formula; case; method; remark; work function φ [eV]
(111)-oriented AuCu3-type USn3 surface; 5.2 Å thick film; r2SCAN; not the ground state; 4.04